monoclinic ZrO₂ in P2₁/c, O vacancy, charge +1, spin 1/2, on the O site with 3 Zr at a mean 2.09 Å, about C1 symmetry, nucleus: Zr with 6 O at 2.04 to 2.26 Å, 3.47 Å from the atom with the most spin
functional: PBEsol on HSE06 geometries
site spin magnetisation (Voronoi-cell integration): 0.198 electrons

t-Hf₀.₅Zr₀.₅O₂ (101) slab in vacuum (P42/nmc, 5 cation layers), indexed on a 3.6 × 3.6 × 5.2 Å cell, Hf and Zr in alternate planes, with 6 H2O taken up on each face per 45 Å² cell
functional: r2SCAN+rVV10
remark: not checked against measurements; some molecules are loosely bound and turn easily; sensitive to the arrangement of H
average bond length of 3-fold coordinated O at the surface with the higher vacuum level: 2.08 Å
average Bader charge of O bonded to 3 cations at the surface with the higher vacuum level: -1.29 e
average bond length of 4-fold coordinated O at the surface with the higher vacuum level: 2.24 Å
average Bader charge of O bonded to 4 cations at the surface with the higher vacuum level: -1.33 e
mean bond distance of OH attached to 1 cation on the side with the higher vacuum level: 2.13 Å
mean QTAIM charge of OH bonded to 1 cation at the surface with the higher vacuum energy level: -0.69 e

gas-phase dissociative electron attachment e⁻ + Si(allyl)H3 → Si(allyl)H2⁻ (rearranged) + H
functional: ωB97M-V//ωB97X-D3(BJ)
remark: not checked against measurements
thermochemical threshold E_th(0 K): 2.48 eV

H atom transfer from adsorbed CHCHC to the Al-terminated Al₃Ta(110) surface, leaving CCHC*
functional: rev-vdW-DF2
remark: this method missed its lab check; a much lower path may exist
activation energy from the adsorbed reactant: 1.34 eV

clean Si(001)-(2×1) surface, reaction NH3(g) → NH2* + H* (dissociative adsorption) at neighbouring atoms of two dimers in one row (bare Si and bare Si), 2.36 nm² cell
functional: r2SCAN+rVV10
remark: this method missed its lab check on barriers; the path was followed in a higher electronic state
E_a from the adsorbed state: 1.04 eV
E_TS relative to separated reactants: -0.61 eV
reverse barrier: 1.60 eV

amorphous Ga-Zn oxide (Ga:Zn = 2:1), Ga atom (bonded to 4 O at 1.81 to 1.92 Å), defect-free, quenched sample 1
functional: r2SCAN with semicore states
remark: such values missed their lab check; a learned potential made the glass
⁷¹Ga NMR quadrupolar coupling parameter C_Q: 17.9 MHz

the aqueous cleavage of the Ge-Ge bond of Ge(GeH3)(OH)2-GeH3 (a cluster model of germanium) by water (helped by ethylenediamine), 3 further explicit waters, etchant at 1 mol/L, associative path
functional: PBE0-D3(BJ)/SMD//B3LYP-D4
remark: this method missed its lab check; the change with temperature is unreliable; ωB97M-V's barriers for Ge and SiGe are far above those from measured etch rates
lg(k/s⁻¹) per bond from Eyring theory at 80 °C and c(etchant) = 1 mol/L: -1.2

amorphous-phase InGaZnO₄, Zn atom (bonded to 5 O; 2.80 Å from the defect) at interstitial H (charge -1; as a hydroxyl; nearest metals Ga at 2.6 Å, Zn at 2.6 Å, Zn at 2.8 Å, In at 2.9 Å and In at 3.1 Å)
functional: DFT (r2SCAN)
remark: not checked against measurements; a learned potential made the glass; metals trap two of the electrons, and in HSE06 such forms are almost never as stable as charge +1; without the cell's charged background, about 0.2 eV higher per unit of positive charge; with the core hole its sign may differ
ΔE_B(Zn 1s, initial state) with respect to the pristine-film Zn average: -0.19 eV
defect-induced initial-state shift in the Zn 1s binding energy of the same atom: 0.01 eV